DFT results

Formula & Case & Method & Remark & Rigid dissociation energy for loss of neutral F (no atoms relaxed) [eV] \\
\hline
(OH + H)/Si(100)-(2×1) (one pair per dimer, all OH on one side of the row, then OH → F at 3.4 nm⁻²) & recoil ejection of F from the surface, T = 0 K, cell area A = 1.18 nm², outward recoil ⊥ surface, outermost F bound to 1 surface Si & r2SCAN+rVV10 on r2SCAN geometries & the same calculation in r2SCAN missed its lab check on differences between elements' cohesive energies & 5.84 \\